formula & space group & functional & remark & highest zone-center phonon frequency [cm-1] \\
\hline
AuInTe$_{2}$ & I$\bar{4}$2m, #121 & r²SCAN+rVV10 & without LO-TO splitting & 194 \\
Rb3UF7 & Cm, monoclinic & r²SCAN+U & without LO-TO splitting & 488 \\